When P6/mmm TaB2(10-12) on P4/mmm TaRu(101) is calculated with r2SCAN+rVV10, the work of interfacial separation is 4.25 J m-2, the shortest nearest-neighbour distance across the interface is 2.12 Å and the contact potential is 0.34 eV.